Q: What does r²SCAN give for NiRuSi<sub>2</sub> (P4/mmm) (at 3 GPa) (remark: without LO-TO splitting)?
A: The ω<sub>max</sub>(Γ) is 464 cm⁻¹.

Task: estimate the PET-OMat-S (machine-learned potential) result for NbSiC<sub>2</sub> (P6<sub>3</sub>mc) (remark: without LO-TO splitting).
Answer: ω<sub>max</sub>(Γ) 708 cm⁻¹

Task: estimate the LDA result for an atomically thin sheet of Sb<sub>2</sub>Se<sub>2</sub>Te (+3% equibiaxial in-plane strain) (remark: without LO-TO splitting).
Answer: ω<sub>max</sub>(Γ) 187 cm⁻¹

Task: estimate the revPBE result for Al<sub>2</sub>BaTe<sub>4</sub> (I422) (remark: without LO-TO splitting).
Answer: ω<sub>max</sub>(Γ) 337 cm⁻¹

Task: estimate the GGA-PBEsol result for TiSnPb<sub>2</sub>O<sub>6</sub> (P4mm) (remark: without LO-TO splitting).
Answer: ω<sub>max</sub>(Γ) 730 cm⁻¹

Q: What does PET-OMAD-S (machine-learned potential) give for Sn<sub>2</sub>In<sub>2</sub>Au (I4/mmm) (remark: without LO-TO splitting)?
A: The ω<sub>max</sub>(Γ) is 116 cm⁻¹.

Task: estimate the EAM (force field) result for hcp Ag (biaxially strained by -2% in the (0001) plane) (remark: without LO-TO splitting).
Answer: ω<sub>max</sub>(Γ) 167 cm⁻¹

Q: What does PET-MAD-S 1.6 (machine-learned potential) give for PtCs<sub>2</sub>I<sub>3</sub>F<sub>3</sub> (Fmm2) (remark: without LO-TO splitting)?
A: The ω<sub>max</sub>(Γ) is 536 cm⁻¹.

Task: estimate the WC result for Nb3V3Sn2 (R32) (remark: without LO-TO splitting).
Answer: ω<sub>max</sub>(Γ) 237 cm⁻¹

Q: What does PET-OMat-S (machine-learned potential) give for In<sub>3</sub>AsSb<sub>2</sub> (Imm2) (at 1 GPa) (remark: without LO-TO splitting)?
A: The ω<sub>max</sub>(Γ) is 203 cm⁻¹.

Task: estimate the GGA-PBE result for Al<sub>3</sub>Co (Pm-3m) (remark: without LO-TO splitting).
Answer: ω<sub>max</sub>(Γ) 406 cm⁻¹

Task: estimate the WC result for PbLi<sub>2</sub>O<sub>2</sub> (C2/c) (remark: without LO-TO splitting).
Answer: ω<sub>max</sub>(Γ) 753 cm⁻¹

Q: What does PET-OMat-S (machine-learned potential) give for CuAl (P4/mmm) (uniaxial strain ε = -1.5% along [110]) (remark: without LO-TO splitting)?
A: The ω<sub>max</sub>(Γ) is 260 cm⁻¹.

Task: estimate the LDA result for Bi2Sb2S3Te3 (R3m) (remark: without LO-TO splitting).
Answer: ω<sub>max</sub>(Γ) 240 cm⁻¹

Q: What does rVV10 give for SnGeS<sub>2</sub> (P4mm) (remark: without LO-TO splitting)?
A: The ω<sub>max</sub>(Γ) is 200 cm⁻¹.

Q: What does PET-MAD-S 1.6 (machine-learned potential) give for SnHfO<sub>4</sub> (Cmmm) (uniaxial strain ε = -1.5% along [010]) (remark: without LO-TO splitting)?
A: The ω<sub>max</sub>(Γ) is 797 cm⁻¹.